Simulation summary

Q: What does hybrid DFT (HSE06) give for Ti<sub>2</sub>Ru<sub>7</sub> (Fmmm) (remark: doubtful: it includes the strain energy of another functional's geometry)?
A: The heat of formation is 0.0 eV/atom.

Task: estimate the hybrid DFT (HSE06) result for PbMg<sub>4</sub>SSe<sub>4</sub> (R3m) (remark: doubtful: it includes the strain energy of another functional's geometry).
Answer: heat of formation -1.2 eV/atom

Q: What does PET-OMat-S (machine-learned potential) give for YAg<sub>3</sub>Al<sub>2</sub> (Cmmm)?
A: The heat of formation is -0.3 eV/atom.

Q: What does AM05 give for AuAgCl<sub>6</sub> (P312) (remark: doubtful: it includes the strain energy of another functional's geometry)?
A: The heat of formation is -0.1 eV/atom.

Task: estimate the DFT-PBEsol result for Co<sub>3</sub>NiAl<sub>2</sub> (Cm).
Answer: heat of formation -0.2 eV/atom

Task: estimate the PET-OMat-S (machine-learned potential) result for URuSb<sub>2</sub> (P4/nmm).
Answer: heat of formation -0.3 eV/atom

Q: What does r2SCAN+SOC give for SrZn2YTe4 (P2/m)?
A: The heat of formation is -0.9 eV/atom.

Q: What does PET-MAD-S 1.6 (machine-learned potential) give for CdSiH<sub>6</sub> (R-3)?
A: The heat of formation is 0.2 eV/atom.

Task: estimate the MACE-MPA-0 (machine-learned potential) result for VCoFe (P4/nmm).
Answer: heat of formation -0.1 eV/atom

Task: estimate the OFR2 result for Co2B (I4/mcm) (remark: doubtful: it includes the strain energy of another functional's geometry).
Answer: heat of formation -0.3 eV/atom

Task: estimate the WC result for Mg<sub>7</sub>Se<sub>6</sub>Te (R3m) (remark: doubtful: it includes the strain energy of another functional's geometry).
Answer: heat of formation -1.2 eV/atom

Q: What does hybrid DFT (HSE06) give for La4Ag5Au (Amm2)?
A: The heat of formation is -0.4 eV/atom.

Q: What does hybrid DFT (HSE06) give for MgAu<sub>2</sub>Ga (Fm-3m)?
A: The heat of formation is -0.4 eV/atom.

Task: estimate the BEEF-vdW result for TaSeS (Pm) (remark: doubtful: it includes the strain energy of another functional's geometry).
Answer: heat of formation -0.9 eV/atom

Q: What does LAK give for IrGe<sub>2</sub> (Fm-3m)?
A: The heat of formation is -0.2 eV/atom.

Task: estimate the DFT-PBEsol result for Hf<sub>3</sub>MoSe<sub>6</sub> (R-3).
Answer: heat of formation -1.1 eV/atom

Q: What does PET-OMat-S (machine-learned potential) give for La<sub>4</sub>AsTe<sub>3</sub> (R-3m)?
A: The heat of formation is -1.6 eV/atom.

Q: What does MS0 give for W<sub>2</sub>GaC (P6<sub>3</sub>/mmc)?
A: The heat of formation is 0.2 eV/atom.

Task: estimate the r2SCAN+rVV10 result for BaAuZn<sub>2</sub>Ge (I4mm) (remark: doubtful: it includes the strain energy of another functional's geometry).
Answer: heat of formation -0.5 eV/atom

Q: What does hybrid DFT (HSE06) give for Nb<sub>3</sub>Mo<sub>2</sub>VC<sub>2</sub>N<sub>4</sub> (Cm)?
A: The heat of formation is -0.6 eV/atom.

Q: What does hybrid DFT (HSE06) give for Sc5PdGe4 (P4/mmm) (remark: doubtful: it includes the strain energy of another functional's geometry)?
A: The heat of formation is -0.7 eV/atom.

Q: What does MACE-MPA-0 (machine-learned potential) give for BaSnTi<sub>2</sub>O<sub>6</sub> (Cm)?
A: The heat of formation is -2.8 eV/atom.

Task: estimate the hybrid DFT (HSE06) result for ZrAg<sub>5</sub> (P4/mmm) (remark: doubtful: it includes the strain energy of another functional's geometry).
Answer: heat of formation 0.0 eV/atom

Task: estimate the r2SCAN+rVV10 result for ZrTiO4 (R-3m) (remark: doubtful: it includes the strain energy of another functional's geometry).
Answer: heat of formation -3.5 eV/atom
Experiment gives ZrTiO4 (Pbcn) a formation enthalpy of -2024.1 kJ/mol (298 K).

Task: estimate the DFT (LDA) result for Sc<sub>4</sub>Te<sub>3</sub>Se (Cmmm) (Imma-ordered, unlike-pair fraction 42%) (remark: doubtful: it includes the strain energy of another functional's geometry).
Answer: heat of formation -1.3 eV/atom

Q: What does PET-OMat-S (machine-learned potential) give for Sn<sub>3</sub>VS<sub>2</sub>Se<sub>6</sub> (P3m1) (remark: doubtful: it includes the strain energy of another functional's geometry)?
A: The heat of formation is -0.4 eV/atom.

Task: estimate the DFT-PBEsol result for CaZrNi2Sb2 (R3m).
Answer: heat of formation -0.8 eV/atom

Task: estimate the SevenNet-0 (machine-learned potential) result for NbMoIr2Co4 (Amm2).
Answer: heat of formation -0.2 eV/atom

Q: What does DFT-PBEsol give for K4HF3 (Pm-3m)?
A: The heat of formation is -2.1 eV/atom.

Q: What does hybrid DFT (HSE06) give for Mg<sub>3</sub>NiO<sub>4</sub> (Cmmm)?
A: The heat of formation is -2.5 eV/atom.

Task: estimate the r2SCAN+rVV10 result for Ta<sub>3</sub>Cr<sub>2</sub> (I4/mmm) (remark: doubtful: it includes the strain energy of another functional's geometry).
Answer: heat of formation 0.1 eV/atom

Q: What does DFT (r2SCAN) give for Ti<sub>2</sub>VSn (P4<sub>2</sub>/mmc)?
A: The heat of formation is -0.3 eV/atom.